First-principles data

## LaY (P-6m2), (10-10) surface
PBE results
surface energy: 0.82 J m-2

## LaPdIn (P-62m)
r2SCAN results
ΔH_f: -0.89 eV/atom

## monoclinic K2BeO2 (P21/c)
HSE06 results
calculated bandgap: 4.55 eV

## AlAcO3 (Pm-3m), (211) surface
r2SCAN results
VBM depth below vacuum: 6.17 eV

## TiN/HfO2 (2.75 nm)/SiO2 (0.4 nm) stack with 2 Al in the cap plane, 3 vacancies in the oxygen plane and 4 vacancies in the contact plane
PBEsol interface line-up with HSE06 oxide band edges results
effective work function φ_eff: 5.12 eV

## monoclinic ZrS2Cl2 (P21/c)
HSE06+D3 results
magnetic moment: 0.00 μ_B/atom

## 1.2% compressively strained Mo(100)–CaO–MnO stack
PBE+U results
electron work function: 2.55 eV
E_order: 18.2 meV
film stress–thickness product: -9.16 N/m
work per unit area to separate the interface into two free surfaces: 1.53 J m-2

## crystal of BP grown at anion share 0.33 and a temperature of 1100 °C, with beryllium doping of 10^18.87 per cm³
VASP (PBEsol with hybrid band edges) results
base-10 logarithm of the hole concentration per cm³: 18.60
acceptor energy level: 0.0792 eV
base-10 logarithm of the compensating charge per cubic centimeter: 14.02
supersaturation in energy terms: -0.128 eV

## Tm5Pd2Bi (I4/mcm)
r2SCAN results
remark: 4f levels left out
calculated bandgap: 0.00 eV

## triclinic AsClF4 (P1)
r²SCAN+rVV10 results
m*_DOS,e: 1.10 m₀
effective electron mass m_n* in the direction of lowest mass: 0.76 m₀
electron effective mass in the heaviest direction: 1.62 m₀
energy separation to the next conduction band at the CBM: 3.87 eV
hole density-of-states effective mass: 12.04 m₀
lowest hole effective mass in any crystal direction: 3.48 m₀

## ZrAs2O7 (P21), neutral O vacancy, O-rich
r2SCAN results
ΔE_f: 2.41 eV

## orthorhombic CsLiO (Pnma)
HSE06+D3 results
volume per atom: 18.0 Å³ per atom

## tetragonal WSiO5 (P4/n)
r²SCAN+rVV10 results
crystal density: 5.95 g/cm3
cohesive energy E_c: 6.55 eV/atom

## tetragonal Mo3Ge4Si2 (I4/mmm)
r2SCAN results
calculated bandgap: 0.00 eV

## TiC/AlN/GaN heterostructure under −2.4% strain with a 14-monolayer barrier and In in plane 2 of the channel
Our DFT code (LDA) results
remark: planes in order from the GaN
sheet carrier concentration: 20.1 10¹²/cm²
mean height of the potential barrier: 2.48 eV
minimum rumpling of a nitride plane: 0.58 angstrom
depth of the electron gas: 3.48 angstrom
subband level spacing ΔE_sub: 1.10 eV

## rhombohedral BaCeAs2 (R-3m)
r²SCAN+rVV10 results
calculated bandgap: 0.71 eV